DFT results

- Mo(NtBu)2(NMe2)2 adsorbed on Mo(110), with half a layer of O in threefold hollows (2×1), molecular adsorbate, areal density 0.55 nm⁻²: r2SCAN+rVV10 Bader charge on the adsorbate (net, positive for electron loss) 0.28 e, adsorption-induced work function change -1.28 eV
- atomic O adsorbed on Ru(0001) precovered with 1.3 chd per nm², 1.59 nm² cell, chd: 1,3-cyclohexadiene: rev-vdW-DF2 (remark: the search may have missed a lower arrangement of the layer) Bader charge on the adsorbate (net) -0.88 e, work function change upon adsorption, ΔΦ -0.02 eV, ω_max of the adsorbate (harmonic) 466 1/cm
- Ti(CH3CH(CH3)O)3(CH3C(CH3)O) adsorbed on Si/Ti-terminated C54-TiSi2(131) (axes a < b < c): rev-vdW-DF2 Bader charge on the adsorbate (net) -1.30 e, work function change upon adsorption at one adsorbate per 1.84 nm² -0.77 eV, ω_max of the adsorbate (harmonic) 3048 1/cm
- adsorbed N atom on CH3C-precovered Rh(111), CH3C precoverage 5.0 × 10¹⁴ cm⁻², in-plane cell area 1.01 nm²: rev-vdW-DF2 Bader charge on the adsorbate (net) -0.70 e, work function change upon adsorption, ΔΦ 0.04 eV, ω_max of the adsorbate (harmonic) 532 1/cm